DFT results

| formula | space group | functional | remark | formation energy [eV/atom] |
|---|---|---|---|---|
| Ir$_2$Ru$_2$EuBaGe$_4$ | C222 | DFT (PBEsol) | - | -0.6 |
| MgLaPd2Al | I-4m2 | r2SCAN meta-GGA | - | -0.8 |
| CaSrNCl | P$\bar{6}$m2 | r2SCAN meta-GGA | - | -1.7 |
| AgBrCl | P2$_1$/m | HSE06+D3(BJ) | - | -0.3 |
| TiZr$_2$MoN$_4$ | Pmm2 | vdW-DF2 | doubtful: it includes the strain energy of another functional's geometry | -1.4 |
| AlGaScN$_3$ | Imm2 | WC | doubtful: it includes the strain energy of another functional's geometry | -1.4 |
| CoFe$_3$B$_2$ | Fmm2 | SevenNet-l3i5 (machine-learned potential) | - | -0.3 |
| ordered YHf$_{0.75}$Zr$_{0.25}$Sb | C2/m | DFT (PBEsol) | - | -0.8 |